HSE06 hybrid DFT run on hexagonal Mg₃La₃Zn₂Al in P-62m, hexagonal (remark: without LO-TO splitting) finished: maximum zone-center phonon frequency (no LO-TO splitting) = 265 cm-1
r2SCAN+rVV10 run on trigonal Zr₂VSe₃Te₃ in P3m1, trigonal (remark: without LO-TO splitting) finished: maximum zone-center phonon frequency (no LO-TO splitting) = 259 cm-1
SOGGA run on SeO2 in Fdd2 (remark: without LO-TO splitting) finished: maximum zone-center phonon frequency (no LO-TO splitting) = 805 cm-1
HSE06 hybrid DFT run on monoclinic BaAu₂SnTe₂Se₂ in C2, monoclinic (remark: without LO-TO splitting) finished: maximum zone-center phonon frequency (no LO-TO splitting) = 224 cm-1